Simulation summary

[DFT-r2SCAN] TiCo3Al2 (Cmmm): volume per atom = 12.0 Å3/atom
[DFT-r2SCAN] Zr6Co2Ir (Immm): enthalpy of formation = -0.34 eV/atom
[DFT-r2SCAN] Pd2CuAg2 (C2/c): 4d orbital population per Pd atom (occupied states) = 9.5, occupied Pd 4d band centre relative to EF = -2.28 eV, 3d orbital population per Cu atom (occupied states) = 9.8, occupied Cu 3d band centre relative to EF = -2.12 eV, 4d orbital population per Ag atom (occupied states) = 9.9, occupied Ag 4d band centre relative to EF = -4.58 eV
[DFT-r2SCAN] PaPuGe2O8 (I-4m2): conduction-band density-of-states effective mass = 13 m_0, effective density of states in the conduction band at 300 K = 1.1e+21 cm^-3, energy separation to the next conduction band of the same spin = 0.05 eV, energy distance to the bottom of the conduction band of opposite spin = 0.19 eV, hole effective mass = 35 m_0, hole DOS mass mdh = 12 m_0
[DFT-r2SCAN] Au3Ge4 (C2/m): Au 5d partial density of states at the Fermi level per eV per Au atom = 0.11, Ge 4s partial density of states at the Fermi level per eV per Ge atom = 0.062, Ge 4p partial density of states at the Fermi level per eV per Ge atom = 0.37
[DFT-r2SCAN] LaYSbO2 (I4mm): plasma energy ħω_p = 4.38 eV, Fermi velocity vF (rms) = 10.3 ×10⁵ m/s, product of resistivity and mean free path = 26.3 ×10⁻¹⁶ Ω m², ħω_p,min = 0.36 eV, highest plasma frequency ωp in any direction = 5.36 eV, product of resistivity and electron mean free path along the most favourable axis = 17.6 ×10⁻¹⁶ Ω m²
[r²SCAN+U+rVV10] K2Ti3Cl9 (P-1): enthalpy of formation = -1.90 eV/atom
[r²SCAN+rVV10] Hg2SnGeAs4 (I-4): L* = 68, a* value = 4, b* value = -2, C* value in CIELAB color space = 4
[r²SCAN+rVV10] RbLi2Sb (Pmmn): Li NQCC (absolute value) = 0.256 MHz, highest Li NQR frequency = 0.128 MHz, electric field gradient (EFG) Vzz at antimony nuclei = 7.28 ×10²¹ V/m², η of the EFG at Sb = 0.47, Sb NQCC (absolute value) = 95.6 MHz, highest Sb NQR frequency = 27.6 MHz
[DFT-r2SCAN] K2BaTa2O7 (I4/mmm): elastic shear modulus = 59.7 GPa, elastic modulus = 152 GPa, Poisson's ratio = 0.27, density ρ = 6.48 g/cm³, K = 103 GPa, A^U = 1.9
[r²SCAN+rVV10 shifted to the HSE06 gap] La6OsCl10 (P-1): n(0) = 2.68, clamped-ion dielectric permittivity ε(∞) = 7.17, refractive index n (λ = 589 nm) = 2.22, long-wavelength Δn = 0.444, birefringence value (Δn) at λ = 589 nm = 0.425, direct absorption onset at α = 1 μm⁻¹ = 0.72 eV
[r²SCAN+rVV10] Cs6AlAs3 (P21/m): volume per atom = 37.5 Å3/atom